Computed values

crystal	space group	functional	modulus of elasticity in shear [GPa]	elastic modulus [GPa]	Poisson's ratio (μ)	ρ [g/cc]	bulk modulus [GPa]	universal anisotropy index A^U
Pt5Ge2	P4/mmm	r²SCAN	68.1	185	0.36	16.9	215	0.70